Computed values

r2SCAN+rVV10 gives the band of the umbrella of CH3 bonded to C (mixed with the wag of CH2 bonded to C and N; 2 modes per cell) at the reacting site before the step O-H* + (O)2Hf(NEtMe)2* → (O)3Hf(NEtMe)* + HNEtMe (earlier: Hf(NEtMe)4 binds at O-H and loses NEtMe as HNEtMe, then the grafted group loses NEtMe as HNEtMe to another O-H) on a-SiO2 surface at a coverage of 4.1 OH/nm² (simulation cell of 1.5 nm²) (remark: not checked against measurements; one small patch, and a learned potential made the glass) an infrared intensity (per cell, field normal to the surface) of 2.3 km/mol.